Computed values

Within MACE-MPA-0 (machine-learned potential), La3TiAl2O9 (space group Cmmm) is found to have a modulus of rigidity (Hill average) of 106.4 GPa, a polycrystalline Young's modulus (Hill) of 270.3 GPa, a Hill-averaged Poisson ratio of 0.271, an isotropic aggregate V_P of 7.285 km s⁻¹, a transverse wave speed c_T in a polycrystalline solid of 4.086 km s⁻¹ and a Θ_D (elastic) of 599.6 K.

V2HfCN2 (space group P3m1) was studied in PET-OMAD-S (machine-learned potential), where its modulus of rigidity (Hill average) equals 160.4 GPa, its polycrystalline Young's modulus (Hill) equals 402.6 GPa, its elastic stiffness c11 equals 471.5 GPa, its elastic stiffness c12 equals 169.0 GPa, its elastic stiffness c13 equals 181.6 GPa and its elastic stiffness c33 equals 459.4 GPa.